DFT results

At the DFT (PBEsol) level, MgAs2O6 in P-31m (ε = -2.4% along [11-20], all other strain components zero) shows a computed smallest direct gap of 3.636 eV. At the r2SCAN meta-GGA level, Föppl-structure LiO shows a mean lattice thermal conductivity at 300 K of 7.784 W/(m K), a lattice thermal conductivity across the c axis at 300 K of 8.368 W/(m K), a lattice thermal conductivity along the c axis at 300 K of 6.616 W/(m K) and a mean lattice thermal conductivity at 300 K with a single isotope of each element of 7.868 W/(m K). According to r2SCAN meta-GGA, ScLa2Y in P4/mmm has a volume of 33.4 Å³ per atom. According to PET-MAD-S 1.6 (machine-learned potential), NaYF4 in P4/mmm has a volume of 13.1 Å³ per atom.